Task: estimate the r²SCAN+rVV10 result for F-43m BN(100) on Fd-3m Ge(100).
Answer: work of separation 1.68 J/m², shortest distance across 1.90 Å and interface dipole 1.97 eV

Task: estimate the r²SCAN+rVV10 result for tetragonal CuInSe2(110) with an orthorhombic InBr(110) overlayer.
Answer: work of separation 0.492 J/m², shortest distance across 2.63 Å and interface dipole -0.701 eV

Q: What does r²SCAN+rVV10 give for cubic NaCl(100) with an orthorhombic FeB(210) overlayer (remark: this method failed a lab check: work of separation)?
A: The work of separation is 0.500 J/m².

Task: estimate the r²SCAN+rVV10 result for tetragonal BiOI(001) with a β-SiB3(010) overlayer.
Answer: work of separation 0.269 J/m², shortest distance across 2.91 Å and interface dipole 0.825 eV

Task: estimate the r²SCAN+rVV10 result for Im-3m Na(110) on Cmcm Pd3S(110), fit 2.
Answer: work of separation 1.69 J/m², shortest distance across 2.66 Å and contact potential -2.01 eV

Q: What does r²SCAN+rVV10 give for β-In2S3(001) with a fcc Au(100) overlayer (remark: this method failed a lab check: work of separation)?
A: The work of separation is 0.920 J/m².

Task: estimate the r²SCAN+rVV10 result for sillenite Bi12GeO20(110) with a fcc Ag(110) overlayer (remark: this method failed a lab check: work of separation).
Answer: work of separation 0.772 J/m²

Q: What does r²SCAN+rVV10 give for wurtz-kesterite Ag2ZnSiS4(010) with a monoclinic Y2S3(10-1) overlayer?
A: The work of separation is 0.639 J/m², the shortest distance across is 2.32 Å and the interface dipole is -0.350 eV.

Q: What does r²SCAN+rVV10 give for cubic BaSnO3(100) with a trigonal SrZn2As2(10-11) overlayer?
A: The work of separation is 1.62 J/m², the shortest distance across is 2.18 Å and the interface dipole is 0.0316 eV.

Q: What does r²SCAN+rVV10 give for α-CdP2(100) with a hexagonal Re(10-11) overlayer (remark: this method failed a lab check: work of separation)?
A: The work of separation is 3.35 J/m².

Q: What does r²SCAN+rVV10 give for monoclinic In6S7(001) with a hexagonal Ni3N(0001) overlayer (remark: this method failed a lab check: work of separation)?
A: The work of separation is 1.78 J/m².

Q: What does r²SCAN+rVV10 give for antifluorite Rh2P(111) with an antifluorite Ir2P(111) overlayer?
A: The work of separation is 4.54 J/m², the shortest distance across is 2.38 Å and the contact potential is 0.328 eV.